N at the Σ3 (111) symmetric tilt boundary about [1-10] in bcc W, interstitial, 5.75 solute atoms per nm² / r²SCAN / minimum N-W distance 2.10 Å / Bader partial charge on the N solute -1.60 e / grain boundary expansion relative to the clean boundary, measured along the boundary normal 0.03 Å